{"compound": "FeNi2", "space_group": "P-62m, hexagonal", "method": "MS-PBEl", "remark": "doubtful: it includes the strain energy of another functional's geometry", "formation energy [eV per atom]": -0.01}
{"compound": "TaWS3Se", "space_group": "Pm", "method": "vdW-DF2", "formation energy [eV per atom]": -0.90}
{"compound": "La4CoBi2", "space_group": "Cmmm, orthorhombic", "method": "DFT (r2SCAN)", "formation energy [eV per atom]": -0.73}
{"compound": "Fe3Ni2", "space_group": "Pmna, orthorhombic", "method": "DFT (LDA)", "remark": "doubtful: it includes the strain energy of another functional's geometry", "formation energy [eV per atom]": 0.10}